Simulation summary

When perovskite LuNdO<sub>3</sub> is calculated with HSE06 hybrid DFT, the formation energy is -3.54 eV/atom.
We ran HSE06 hybrid DFT on CuKO (I4/mmm, No. 139) and found that its formation energy is -1.02 eV/atom.
We ran r2SCAN+rVV10 on Sn3S (Pmm2) and found that its formation energy is -0.16 eV/atom.
We ran HSE06+D3 on K2GeAs2 (Ibam) and found that its formation energy is -0.47 eV/atom.
When B<sub>4</sub>CoFe<sub>3</sub> (Amm2, No. 38) is calculated with r2SCAN meta-GGA, the formation energy is -0.25 eV/atom.
When O<sub>64</sub>Sc<sub>15</sub>Ta<sub>16</sub>Y (C2, No. 5) is calculated with r2SCAN meta-GGA, the formation energy is -3.48 eV/atom.
When C<sub>4</sub>Co<sub>4</sub>Na<sub>12</sub>O<sub>28</sub>P<sub>3</sub>Si (P1, No. 1) is calculated with r2SCAN+U, the formation energy is -2.10 eV/atom.
We ran r2SCAN+rVV10 on Cd<sub>5</sub>S<sub>4</sub>Te (I-4m2, No. 119) and found that its formation energy is -0.71 eV/atom.
We ran r2SCAN meta-GGA on beta1-NiZn and found that its formation energy is -0.25 eV/atom.
We ran DFT (PBEsol) on CCo<sub>3</sub>Nb<sub>3</sub> (Fd-3m, No. 227) and found that its formation energy is -0.33 eV/atom.
When Ba<sub>6</sub>Hf<sub>5</sub>S<sub>16</sub> (I4/mmm, No. 139) is calculated with r2SCAN+rVV10, the formation energy is -2.17 eV/atom.
When Br<sub>2</sub>STb<sub>2</sub> (R-3m, No. 166) is calculated with r2SCAN+D4, the formation energy is -2.16 eV/atom.
When GeOSm (R-3m, No. 166) is calculated with r2SCAN meta-GGA, the formation energy is -2.36 eV/atom.
When IrMn<sub>2</sub> (P4/mmm, No. 123) is calculated with r2SCAN meta-GGA, the formation energy is -0.40 eV/atom.
We ran r2SCAN0 on HfO<sub>32</sub>Zr<sub>15</sub> (P1, No. 1) and found that its formation energy is -3.82 eV/atom.
When Mg<sub>2</sub>Pd<sub>3</sub>Sb (P-3m1, No. 164) is calculated with r2SCAN meta-GGA, the formation energy is -0.65 eV/atom.
When Ho3GeSe2 (Immm, No. 71) (without spin polarization) is calculated with r2SCAN+rVV10, the formation energy is -1.83 eV/atom.
We ran r2SCAN meta-GGA on Cu<sub>14</sub>InZn (P4/mmm, No. 123) and found that its formation energy is 0.00 eV/atom.
We ran r2SCAN meta-GGA on Mg3Ir3Si8 (F-43m) and found that its formation energy is -0.48 eV/atom.
When Ag<sub>16</sub>Ca<sub>6</sub>N (Im-3m, No. 229) is calculated with r2SCAN meta-GGA, the formation energy is -0.31 eV/atom.
When paratellurite (O<sub>2</sub>Te) is calculated with r2SCAN meta-GGA, the formation energy is -1.06 eV/atom. In the lab, O2Te (P41212) shows a formation enthalpy of -77.58 kcal/mol (291 K).
We ran r2SCAN+rVV10 on GeHgTe (Pnma, No. 62) and found that its formation energy is -0.04 eV/atom.
When La<sub>2</sub>Se<sub>5</sub>Zr (Pnma, No. 62) is calculated with r2SCAN+rVV10, the formation energy is -2.10 eV/atom.
We ran r2SCAN+rVV10 on PbSb<sub>2</sub>Te<sub>4</sub> (R-3m, No. 166) and found that its formation energy is -0.23 eV/atom.